Crystal & Symmetry & System & Functional & Result \\
\hline
Pb$_2$Ge$_3$C & Cm & under 6 GPa pressure & DFT-LDA & density of states within about 0.2 eV of the Fermi level 0.119 states/eV per atom \\
NbTaAsP & Pmm2 & - & HSE06 hybrid DFT & density of states within about 0.2 eV of the Fermi level 0.067 states/eV per atom \\
Sn5Ge4Si & Imm2 & - & r2SCAN meta-GGA & density of states within about 0.2 eV of the Fermi level 0.047 states/eV per atom \\
CdAuNiSr & R3m & (11$\bar{2}$0) plane strained biaxially by +4.5%, remaining dimensions unchanged & r2SCAN meta-GGA & density of states within about 0.2 eV of the Fermi level 0.473 states/eV per atom; mean Fermi velocity 5.441 10⁵ m/s; energy relative to the unstrained cell 29.11 meV/atom; mean in-plane stress, positive in tension 4.041 GPa \\